DFT results

harmonic transition-state theory on r2SCAN+rVV10//rev-vdW-DF2 gives the reaction AlH3(N(CH3)3)* → AlH3* + N(CH3)3* on Mo(110) precovered with 2.3 acac per nm² (1.75 nm² cell, acac: acetylacetonate) (remark: the same calculation in rev-vdW-DF2 missed its lab check on clean surfaces' barriers; it may split as it lands; the layer has a lower arrangement that the search missed; only an estimate, as no saddle converged; may be too fast, as any rise to the separated fragments isn't counted) a log10 of the forward rate constant in s⁻¹ at 200 °C of -1.5, a log10 of the forward rate constant in s⁻¹ at 300 °C of 1.3 and a log10 of the forward rate constant in s⁻¹ at 400 °C of 3.3.
harmonic transition-state theory on optB88-vdW//rev-vdW-DF2 predicts that Rh(CH2CHCH2)3* → Rh(CH2CHCH2)2* + CH2CHCH2* on Rh(211) with 2.2 CH2CHCH2/nm² preadsorbed (surface cell area 1.78 nm²) (remark: the same calculation in rev-vdW-DF2 missed its lab check on clean surfaces' barriers; no saddle, as the path falls straight to the products; may be too fast, as any rise to the separated fragments isn't counted) has a log10 of the forward rate constant in s⁻¹ at 200 °C of 12.3, a log10 of the forward rate constant in s⁻¹ at 300 °C of 12.4, a log10 of the forward rate constant in s⁻¹ at 400 °C of 12.4 and a base-10 logarithm of the reaction probability per incident gas molecule at 300 °C, if not blocked by the layer of 0.0.
harmonic transition-state theory on r2SCAN+rVV10//rev-vdW-DF2 predicts that the elementary step CH2C(O)CHC(CH)O* + O* → CHC(O)CHC(CH)O* + OH* on Ir(100) (remark: the same calculation in rev-vdW-DF2 missed its lab check on barriers) has a 200 °C forward rate constant per site at unit coverages, log10(k/s⁻¹) of 1.1, a 300 °C forward rate constant per site at unit coverages, log10(k/s⁻¹) of 3.2, a 400 °C forward rate constant per site at unit coverages, log10(k/s⁻¹) of 4.6 and a log10 of the site-normalized backward rate constant in s⁻¹ at unit coverages, 300 °C of 1.6.
harmonic transition-state theory on RPBE//rev-vdW-DF2 predicts that the reaction Ru(C2H5)Cp(CO)2* + O* → Ru(C2H5)Cp(CO)* + CO2* on Ru(0001) precovered with 5.0 O per nm² (surface cell area 1.59 nm²) (remark: the barrier may be too low, as DFT didn't follow the whole path; DFT didn't follow the whole path; may be too fast, as any rise to the separated fragments isn't counted) has a 300 °C forward rate constant per site at unit coverages, log10(k/s⁻¹) of -1.1 and a 400 °C forward rate constant per site at unit coverages, log10(k/s⁻¹) of 0.9.